Q: What does HSE06 give for the barium calcium beryllium nitride BaCaBeN2 (Cmcm)?
A: The mean atomic volume is 17.5 Å³/atom.